[hybrid DFT (HSE06)] GaN, pair made of a N vacancy and substitutional Zn on the Ga site, spin-polarized, total moment 0 μB at charge state +2 and 1 μB at charge state +1 (remark: one charge is never the lowest (negative U); from an extrapolated curve; such barriers missed their lab check, and real ones can be far lower): classical capture barrier from the configuration-coordinate curves (electron capture at charge +2) = 0.42 eV
[DFT (r2SCAN)] beta-Si₃N₄ (space group P6₃/m, no. 176), pair made of a H interstitial defect and a Si-on-N antisite, nitrogen site having 3 silicon neighbours, mean distance 1.74 Å, excess of spin-up over spin-down worth 1 μB at charge -1 and 0 μB at charge -2, charge -1 relaxed to a metastable form (remark: one charge is never the lowest (negative U); the pair isn't bound at some charges; such barriers missed their lab check, and real ones can be far lower): classical capture barrier from the configuration-coordinate curves (electron capture at charge -1) = 0.10 eV, Marcus capture barrier (electron capture at charge -1) = 0.20 eV, Marcus capture barrier (hole capture at charge -2) = 0.53 eV